When the (010) surface of SnB5O7F3 in Cmc21 (ending in 2 F over F) is calculated with r2SCAN, the out-of-plane displacement of outer fluorine atoms (positive away from the slab centre) is -0.21 Å. When the (101) surface of tetragonal Sc<sub>4</sub>SiSe<sub>3</sub> in #139 (terminated by ScSe over ScSe and ScSi) is calculated with r2SCAN, the workfunction is 2.93 eV. We ran r²SCAN+rVV10 on trigonal SrZnSbO in #156 and found that its ΔE<sub>f</sub> is -1.46 eV atom⁻¹. We ran r²SCAN with HSE06 band edges on a native tantalum interstitial in triclinic Bi<sub>4</sub>Ta<sub>2</sub>O<sub>11</sub> in #2 (at the allowed chemical potentials that minimize its formation energy) (remark: further charges may be stable) and found that its ΔE<sub>f</sub>(q = +5) with the Fermi energy at the VBM is -6.68 eV, its ΔE<sub>f</sub>(q = +4) with the Fermi energy at the VBM is -4.21 eV, its ΔE<sub>f</sub>(q = +3) with the Fermi energy at the VBM is -1.68 eV, its ΔE<sub>f</sub>(q = +2) with the Fermi energy at the VBM is 1.70 eV and its ΔE<sub>f</sub>(q = +1) with the Fermi energy at the VBM is 4.62 eV. We ran r2SCAN on the (100) surface of half-Heusler DyNiBi (terminated by half a plane of Ni over DyBi, from the bulk band edges) (remark: 4f levels left out) and found that its electron affinity χ is 3.35 eV. When a vacant calcium site in monoclinic Ca<sub>3</sub>HfZr<sub>2</sub>N<sub>6</sub> in #12 (lattice site 2a (0 0 0), growth environment most favourable for its incorporation) is calculated with r²SCAN with HSE06 band edges (remark: further charges may be stable), the ΔE<sub>f</sub>(q = +2) with the Fermi energy at the VBM is 3.80 eV, the ΔE<sub>f</sub>(q = +1) with the Fermi energy at the VBM is 4.57 eV and the ΔE<sub>f</sub>(q = -2) with the Fermi energy at the VBM is 4.18 eV. When N on O's site in Ba2Nb2O7 in Cmc21 (site 4a at 0 0.15 0.98, in the growth that favours it most) is calculated with r²SCAN with HSE06 band edges, the midgap formation energy is 2.28 eV. When a native cadmium interstitial in cubic MgCd<sub>3</sub>Se<sub>4</sub> in #215 is calculated with HSE06 (remark: further charges may be stable), the E(2+/+) - E<sub>VBM</sub> is 1.94 eV, the E<sub>CBM</sub> - E(2+/+) is 0.10 eV, the E(+/0) - E<sub>VBM</sub> is 2.01 eV and the E<sub>CBM</sub> - E(+/0) is 0.03 eV.